DFT-PBEsol run on NaICl2 (No. 15) finished: CBM effective mass = 0.90 m₀
SG4 run on ScAu4 (No. 87) (remark: without LO-TO splitting) finished: highest phonon wavenumber at q = 0 (without LO–TO splitting) = 226 cm^-1
SevenNet-l3i5+D3(BJ) (machine-learned potential) run on CdHgSeTe (No. 160) finished: softest optical mode frequency at q = 0 (negative if unstable) = 17.75 cm^-1
DFT-r2SCAN run on ScAl3N4 (Amm2), +2% biaxial strain in the (010) plane finished: V/N = 12 A^3/atom
SevenNet-l3i5 (machine-learned potential) run on Cd2Zn2S3Te (No. 160) (remark: without LO-TO splitting) finished: highest phonon wavenumber at q = 0 (without LO–TO splitting) = 309 cm^-1
MACE-MPA-0 (machine-learned potential) run on VSe (vanadium(II) selenide) (No. 194), (0001)-plane biaxial strain: -0.8% (remark: not the ground state) finished: softest optical mode frequency at q = 0 (negative if unstable) = 160.3 cm^-1
DFT-r2SCAN run on KLaTi2O6 (No. 12), -2% axial strain in the [010] direction finished: strain energy = 3.368 meV atom⁻¹, uniaxial tensile stress (negative in compression) = -3.201 GPa
DFT-HSE06 run on CsRbZn2Bi2 (No. 164) (remark: doubtful: it includes the strain energy of another functional's geometry) finished: formation energy per atom = -0.4 eV per atom
DFT-PBEsol run on TaMoPt4 (No. 47) finished: Debye temperature from elastic wave velocities = 363.5 K
DFT-r2SCAN run on Sb3Se2 (No. 166), (0001)-plane biaxial strain: -1.2% finished: density of states N(E) averaged over approximately E_F ± 0.2 eV = 0.578 states/eV per atom, strain energy = 1.777 meV atom⁻¹, mean in-plane normal stress in the tension-positive convention = -0.879 GPa
DFT-r2SCAN run on Ba4SSe3 (Cmmm) finished: reciprocal of the direction-averaged inverse hole effective mass = 0.552 m₀
DFT-HSE06 run on InGa2AlSb2As2 (No. 8) finished: calculated smallest direct gap = 0.842 eV, reciprocal of the direction-averaged inverse hole effective mass = 0.119 m₀
PET-OMAD-S (machine-learned potential) run on ordered Mg0.25Cd0.75S (No. 160), (10-10)-plane biaxial strain: -4.5% finished: softest optical mode frequency at q = 0 (negative if unstable) = 28.36 cm^-1
MS1 run on TiV2Cu (No. 216) finished: density of states N(E) averaged over approximately E_F ± 0.2 eV = 1.057 states/eV per atom, ⟨v_F⟩ = 2.402 10⁵ m/s
PET-OMAD-S (machine-learned potential) run on MgAgAl (No. 63) finished: modulus of rigidity (Hill average) = 35.86 GPa, polycrystalline Young's modulus (Hill) = 91.87 GPa, polycrystalline Poisson's ratio ν (Hill average) = 0.281, speed of sound (longitudinal, polycrystalline) = 4.938 km s⁻¹, aggregate shear-wave velocity V_S = 2.725 km s⁻¹, Debye temperature from elastic wave velocities = 343.4 K
MS1 run on TiN2O6F2 (No. 147) (remark: doubtful: it includes the strain energy of another functional's geometry) finished: formation energy per atom = -0.8 eV per atom
DFT-HSE06 run on delta-Al3Ni2, [0001]–[11-20] shear strain: +0.75% finished: calculated E_gap = 0.0 eV
DFT-PBEsol run on Pd3Ga2B (No. 25) (remark: without LO-TO splitting) finished: highest phonon wavenumber at q = 0 (without LO–TO splitting) = 430 cm^-1
CHGNet 0.3.0 (machine-learned potential) run on Gd2BiO2 (No. 139), (001)-plane biaxial strain: +1% finished: V/N = 21 A^3/atom
PET-OMat-S (machine-learned potential) run on TaNbVN3 (No. 143) finished: bulk elastic modulus = 282 GPa
DFT-r2SCAN run on VNi5 (C2/m), +1.5% uniaxial strain along [001] (remark: without LO-TO splitting) finished: highest phonon wavenumber at q = 0 (without LO–TO splitting) = 282 cm^-1
DFT-HSE06 run on CsKHgO2 (No. 107), in the CsRbHgO2 lattice finished: calculated E_gap = 3.4 eV
DFT-HSE06 run on Fr2AgGaF6 (No. 225), (111)-plane biaxial strain: +0.75% finished: calculated E_gap = 4.8 eV
r2SCAN+D3(BJ)-ATM run on K2ZnCl4 (KZC) (No. 139), in the Rb2ZnCl4 lattice finished: calculated smallest direct gap = 4.149 eV